First-principles data

SiO2(101) (α-cristobalite, 4.9 single silanols/nm²), band of the torsion of OH bonded to Si (mixed with the bend of OH bonded to Hf; the lower in wavenumber of 2 such; one mode per cell) at the reacting site before the step O-Hf(C5H5)(OH)2* + H2O → O-Hf(OH)3* + CpH (earlier: HfCp(NMe2)3 binds at O-H and loses NMe2 as HNMe2, then H2O replaces the grafted group's NMe2 with OH, releasing HNMe2 (twice)), slab model with a cell area of 1.6 nm² by PBEsol (remark: such values missed their lab check in r2SCAN+rVV10; less sure, as it couples to atoms that were held) -> vibrational frequency in the harmonic approximation 802 1/cm